YSc4InN6 in P-3m1, trigonal, P_N center (next to 3 Sc and 3 Y), 1 out of 18; hybrid DFT (HSE06); calculated width of the largest electronic gap close to EF 0.933 eV; calculated energy separation between the highest filled and lowest empty states 0.933 eV